Computed values

| Crystal | Case | Theory | Remark | Result |
|---|---|---|---|---|
| perovskite cell of 8 BaTiO₃ units with co-substitution of 1 Ba by Ca and 1 Ti by Hf | stress-free crystal modeled by one SQS with R3m symmetry, pseudocubic lattice constants a ≤ b ≤ c | PBEsol on r2SCAN+rVV10 geometries | not checked against measurements | average a-axis dynamical effective charge of oxygen -2.96 e; bb component of the Born effective charge tensor averaged over O sites -2.96 e; mean oxygen Born dynamical charge along c -2.96 e |
| a (100) superlattice of rutile TiO2 and HfO2 | 7 and 1 cation planes in turn, stress-free, space group P2/m, the ideal rutile cell's axes | PBEsol on r2SCAN+rVV10 geometries | not checked against measurements; the rutile cell can't hold a distortion that may lower it | average a-axis dynamical effective charge of oxygen -3.10 e; bb component of the Born effective charge tensor averaged over O sites -3.12 e; mean oxygen Born dynamical charge along c -3.72 e |
| perovskite (SrZrO₃)_8 cell with N occupying 2 of the O positions and 1 more left vacant | most favorable arrangement found, cell and ions relaxed, space group P1, referred to pseudo-cubic axes a ≤ b ≤ c | PBEsol on r2SCAN+rVV10 geometries | not checked against measurements | average a-axis dynamical effective charge of oxygen -2.90 e; bb component of the Born effective charge tensor averaged over O sites -2.64 e; mean oxygen Born dynamical charge along c -2.85 e; average a-axis dynamical effective charge of nitrogen -1.95 e; bb component of the Born effective charge tensor averaged over N sites -3.57 e; mean nitrogen Born dynamical charge along c -3.52 e |